Simulation summary

Formula  Symmetry  System  Method  Remark  Electron affinity [eV]  expt.
SrAgAs  P6_3/mmc  (11-20) surface plane, 4.4 Å thick film  DFT-LDA  -  3.47  -
InGaSeTe  P3m1  2D form, 3-layer  optB88-vdW  doubtful  4.74  -
chalcopyrite CuTlSe2  -  (110) surface plane, 6.2 Å thick film  PBE+D3(BJ)  -  4.70  -
vacancy-ordered double perovskite Cs2TeCl6  Fm-3m  (111) surface, 12.5 Å film  DFT (PBEsol)  -  3.37  -
HfZrS3Te  -  2D form  r2SCAN meta-GGA  -  5.06  -
ordered CuCl0.5Br0.5  Pmc2_1  (010) surface plane, 6.6 Å thick film  DFT-LDA  -  3.91  -
ZrSnS4  P2/m  2D form, 1L  r2SCAN+rVV10  -  6.28  -
beta-GaSe  -  2D form, 3-layer  MS2  -  3.84  GaSe (phase not stated): electron affinity 3.35 eV
wurtzite SiC  -  (10-10) surface plane, H-terminated 10.7 Å slab  DFT-LDA  -  2.50  -
RbInTe2  -  slab cut parallel to the (101) plane, ~8 Å thick, outermost Rb replaced by K  rVV10  -  3.52  -
InAlAsSb  R3m  (11-20) surface plane, 8.7 Å thick film  PBE+D3  -  3.80  -
hieratite (K2SiF6)  -  (110) surface plane, 11.4 Å thick film  DFT-LDA  -  1.74  -